Q: What does the Bethe-Salpeter equation (on r²SCAN's bands, from G0W0's gap) give for AlGeO3 (P-31m, no. 162) (gap: G0W0)?
A: The calculated lowest dipole-allowed excitonic transition energy (using the G_0W_0 gap) is 5.73 eV.

Q: What does the Bethe-Salpeter equation (on r²SCAN's bands, from G0W0's gap) give for LiSi2N3 (Cmc21)?
A: The calculated lowest dipole-allowed excitonic transition energy (using the G_0W_0 gap) is 7.15 eV.

Q: What does the Bethe-Salpeter equation (on r²SCAN's bands, from G0W0's gap) give for HfO2 (Pca21)?
A: The calculated lowest dipole-allowed excitonic transition energy (using the G_0W_0 gap) is 6.08 eV.

Q: What does the Bethe-Salpeter equation (on r²SCAN's bands, from G0W0's gap) give for Y3InO6 (R-3)?
A: The calculated lowest dipole-allowed excitonic transition energy (using the G_0W_0 gap) is 5.58 eV.

Task: estimate the the Bethe-Salpeter equation (on r²SCAN's bands, from G0W0's gap) result for α-quartz GeO2 (P3_121, no. 152).
Answer: calculated lowest dipole-allowed excitonic transition energy (using the G_0W_0 gap) 6.05 eV

Task: estimate the the Bethe-Salpeter equation (on r²SCAN's bands, from G0W0's gap) result for Na2TiTeO6 (R3, no. 146).
Answer: calculated lowest dipole-allowed excitonic transition energy (using the G_0W_0 gap) 4.22 eV

Q: What does the Bethe-Salpeter equation (on r²SCAN's bands, from G0W0's gap) give for NaInCl4 (C2/m, no. 12) (gap: G0W0)?
A: The calculated lowest dipole-allowed excitonic transition energy (using the G_0W_0 gap) is 4.96 eV.

Task: estimate the the Bethe-Salpeter equation (on r²SCAN's bands, from G0W0's gap) result for Ta2O3(TeO3)2 (P2_1/c, no. 14).
Answer: calculated lowest dipole-allowed excitonic transition energy (using the G_0W_0 gap) 4.63 eV